DFT results

DFT-PBE predicts that Nb2MnB2 (space group P4/mbm) has a N(E) within ~0.2 eV of E_F of 0.524 states/eV per atom, a spin polarization near the Fermi level of 30.63 % and a largest local magnetic moment (spin contribution) of 0.444 Bohr magnetons.
PET-OMat-S (machine-learned potential) gives Ti2Te3 (space group P-31c) (-0.8% uniaxial strain along [0001]) a V/N of 25.6 Å3/atom.
DFT-r2SCAN gives WMoO6 (space group P4/nmm) (P4/nmm order with 100% unlike pairs) a V/N of 14.1 Å3/atom.
PBE+D3(BJ) predicts that rock-salt AgCl (space group Fm-3m) (+2.4% biaxial strain in the (111) plane) has a lowest zone-center optical phonon frequency (negative if imaginary) of 101.2 cm⁻¹.
DFT (LDA) predicts that Ti3MoSi4 (space group Pmmm) (-2.25% biaxial strain in the (010) plane) (remark: doubtful) has an E(ε) − E(0) of 14.57 meV/atom.
DFT-PBEsol predicts that cubic PbZrO3 (space group Pm-3m) (remark: doubtful) has a hole effective mass (harmonic mean over directions) of 1.613 m0.
vdW-DF-C09 predicts that WMoS2Se2 (space group P3m1) has a hole effective mass (harmonic mean over directions) of 0.770 m0.
DFT-HSE06 gives GaAl2AsSb2 (space group P3m1) a calculated minimum vertical band gap of 0.723 eV.
DFT-PBEsol predicts that Pt2Ni2GeSi3 (space group Pm) (biaxially strained by -0.8% in the (001) plane) has a first-shell Ge bond distance (max.) of 2.799 Å and an out-of-plane strain normal to (001) of 0.853 %.
DFT-PBEsol gives Pb2SeTe (space group C2/m) a V/N of 30.8 Å3/atom.
DFT-PBEsol predicts that Pb4C3Ge (space group P-4m2) (-3% biaxial strain in the (001) plane) (remark: doubtful) has a N(E) within ~0.2 eV of E_F of 0.268 states/eV per atom and an E(ε) − E(0) of 10.09 meV/atom.
DFT-PBE gives Sn4SSe7 (space group C2) an E_form of -0.31 eV per atom.